Computed values

- Ni3 Sr2(110) surface (Cmce), 4.5 Å thick: r²SCAN+rVV10 electron work function 2.12 eV
- Cd1 O8 Sn2 Zn3 (R-3m), neutral vacant Zn site (Va_Zn), 28-atom host supercell, chemical potentials taken from the elemental phases: HSE06 (remark: doubtful: it includes the strain energy of another functional's geometry) formation enthalpy 7.50 eV
- S3 Sr1 Y2(11-20) surface (P-3m1), 7.9 Å thick: HSE06 electron work function 2.27 eV
- Pb4CdS5 (Immm), (100) surface, 8.2 Å film: PBEsol (remark: doubtful: the cells may differ in a second way, such as a distortion that only some of them made, so their differences needn't come from the stated change) calculated smallest valence-to-conduction band gap at the same k-point 1.308 eV